Simulation summary

Calculations on a sheet of SnSb2Te4 (+3% biaxial strain in its plane) with PET-MAD-S 1.6 (machine-learned potential) yield a strain energy per atom of 9.818 meV per atom and a mean in-plane 2D stress (positive = tensile) of 2.122 N/m. With MACE-MPA-0 (machine-learned potential), we obtain for NbV (Cmmm) (-2.4% biaxial strain in the (010) plane) a strain energy per atom of 15.67 meV per atom and a mean in-plane normal stress in the tension-positive convention of -7.337 GPa. Calculations on CdI2-type SnSe2 (+1.5% uniaxial strain along [11-20], other dimensions held) with MACE-MPA-0+D3(BJ) (machine-learned potential) yield a strain energy per atom of 1.606 meV per atom and a uniaxial stress (tension positive) of 1.308 GPa. Calculations on SnGeO4 (Pnc2) (+3% biaxial strain in the (001) plane, other dimensions held) with DFT (r2SCAN) yield a strain energy per atom of 28.65 meV per atom and a mean in-plane normal stress in the tension-positive convention of 14.12 GPa. Calculations on GeSi2N4 (Pm) (+3% biaxial strain in the (001) plane, other dimensions held) with PET-MAD-S 1.6 (machine-learned potential) yield a strain energy per atom of 31.39 meV per atom and a mean in-plane normal stress in the tension-positive convention of 14.37 GPa. With PET-OMat-S (machine-learned potential), we obtain for SrTiNi2Zn (Amm2) (-1% biaxial strain in the (001) plane) a strain energy per atom of 0.766 meV per atom and a mean in-plane normal stress in the tension-positive convention of -0.695 GPa. Calculations on K2NaCl3 (I4/mmm) (-3% biaxial strain in the (001) plane) with PET-MAD-S 1.6 (machine-learned potential) yield a strain energy per atom of 9.775 meV per atom and a mean in-plane normal stress in the tension-positive convention of -2.021 GPa. Calculations on L10 NiCu (P4/mmm) (+1% uniaxial strain along [110]) with PET-OMat-S (machine-learned potential) yield a strain energy per atom of 0.371 meV per atom and a uniaxial stress (tension positive) of 1.056 GPa. Calculations on HfTiZr2S8 (C222) (+3% biaxial strain in the (100) plane, other dimensions held) with GFN1-xTB (tight binding) yield a strain energy per atom of 14.21 meV per atom and a mean in-plane normal stress in the tension-positive convention of 3.093 GPa. Calculations on Ga3P2Sb (I-4m2) (-1.5% biaxial strain in the (110) plane) with PET-MAD-S 1.6+D3(BJ) (machine-learned potential) yield a strain energy per atom of 3.721 meV per atom and a mean in-plane normal stress in the tension-positive convention of -1.777 GPa. Calculations on BaSrO2 (R-3m) (+1.5% shear strain between [0001] and [11-20]) with PET-MAD-S 1.6 (machine-learned potential) yield a strain energy per atom of 0.734 meV per atom and a shear stress τ of 0.795 GPa. Calculations on Al3PAs2 (Imm2) (-1.5% uniaxial strain along [010]) with GFN1-xTB (tight binding) yield a strain energy per atom of 1.373 meV per atom and a uniaxial stress (tension positive) of -1.376 GPa. With MACE-MPA-0 (machine-learned potential), we obtain for TaVCSi (R3m) (+0.75% biaxial strain in the (0001) plane) a strain energy per atom of 1.147 meV per atom and a mean in-plane normal stress in the tension-positive convention of 1.850 GPa. With DFT (PBE), we obtain for NbP (I4_1md) (+3% uniaxial strain along [001], other dimensions held) a strain energy per atom of 11.22 meV per atom and a uniaxial stress (tension positive) of 7.347 GPa. Calculations on RuCo5 (P-3m1) (-3.6% biaxial strain in the (0001) plane, other dimensions held) with DFT (PBE) (remark: doubtful) yield a strain energy per atom of 55.60 meV per atom. Calculations on MgZn3O4 (I-42m) (+2.4% biaxial strain in the (001) plane) with AM05 yield a strain energy per atom of 3.605 meV per atom and a mean in-plane normal stress in the tension-positive convention of 1.906 GPa. Calculations on Cu3Sn (P6_3/mmc) (-2% biaxial strain in the (0001) plane) with DFT (LDA) (remark: doubtful) yield a strain energy per atom of 6.990 meV per atom. With DFT (PBEsol), we obtain for NaLi2H3 (P-3m1) (+2% uniaxial strain along [11-20], other dimensions held) a strain energy per atom of 0.826 meV per atom and a uniaxial stress (tension positive) of 1.343 GPa. Calculations on ScInAlN3 (P3m1) (-1.5% biaxial strain in the (10-10) plane) with MACE-MPA-0 (machine-learned potential) yield a strain energy per atom of 6.325 meV per atom and a mean in-plane normal stress in the tension-positive convention of -6.298 GPa. Calculations on Ir2TlPb2 (P-3m1) (+1.2% uniaxial strain along [0001]) with DFT (r2SCAN) (remark: doubtful: it includes the strain energy of another functional's geometry) yield a strain energy per atom of 0.659 meV per atom. Calculations on wurtzite GaP (-0.5% uniaxial strain along [11-20]) with DFT (PBEsol) yield a strain energy per atom of 0.243 meV per atom and a uniaxial stress (tension positive) of -0.717 GPa. Calculations on GeSiN2 (R3m) (+2% biaxial strain in the (0001) plane, other dimensions held) with MACE-MPA-0+D3(BJ) (machine-learned potential) yield a strain energy per atom of 10.01 meV per atom and a mean in-plane normal stress in the tension-positive convention of 5.947 GPa. Calculations on MgCd2SeTe2 (Cm) (-1.5% uniaxial strain along [010]) with DFT (PBEsol) yield a strain energy per atom of 0.964 meV per atom and a uniaxial stress (tension positive) of -0.605 GPa. With PBE+D3(BJ), we obtain for In3AlAs4 (R3m) (-2.4% biaxial strain in the (0001) plane) a strain energy per atom of 12.12 meV per atom and a mean in-plane normal stress in the tension-positive convention of -3.076 GPa. With PET-OMat-S (machine-learned potential), we obtain for La2PbSnS6 (P2_1/c) (-2.4% uniaxial strain along [100]) a strain energy per atom of 2.151 meV per atom and a uniaxial stress (tension positive) of -1.125 GPa. Calculations on C49 TiSi2 (Cmcm) (+2% uniaxial strain along [010]) with MACE-MPA-0 (machine-learned potential) yield a strain energy per atom of 3.356 meV per atom and a uniaxial stress (tension positive) of 3.704 GPa. Calculations on KLaHfTiO6 (Pmm2) (+2.4% biaxial strain in the (100) plane) with MACE-MPA-0 (machine-learned potential) yield a strain energy per atom of 10.54 meV per atom and a mean in-plane normal stress in the tension-positive convention of 4.812 GPa. With DFT (LDA), we obtain for Bi3SbS3Te3 (R3m) (+1% uniaxial strain along [1-100]) a strain energy per atom of 0.534 meV per atom and a uniaxial stress (tension positive) of 0.610 GPa. With DFT (r2SCAN), we obtain for Ba2ScNbO6 (P4/mmm) (+2% uniaxial strain along [110]) a strain energy per atom of 4.190 meV per atom and a uniaxial stress (tension positive) of 5.008 GPa. Calculations on Co4NiSi10 (I4/m) (-0.75% biaxial strain in the (001) plane) with GFN1-xTB (tight binding) yield a strain energy per atom of 0.664 meV per atom and a mean in-plane normal stress in the tension-positive convention of -1.092 GPa. With SevenNet-l3i5 (machine-learned potential), we obtain for wurtzite GaSb (+2.4% uniaxial strain along [11-20], other dimensions held) a strain energy per atom of 2.729 meV per atom and a uniaxial stress (tension positive) of 1.227 GPa. Calculations on GaAl2PAs2 (P3m1) (-0.5% uniaxial strain along [0001]) with GFN1-xTB (tight binding) yield a strain energy per atom of 0.172 meV per atom and a uniaxial stress (tension positive) of -0.517 GPa.